DFT results

formula  symmetry  method  remark  highest phonon wavenumber at q = 0 (without LO–TO splitting) [1/cm]
InCu  P63/mmc  HSE06  without LO-TO splitting  241
Nb3CN2  Ima2  PBEsol  without LO-TO splitting  753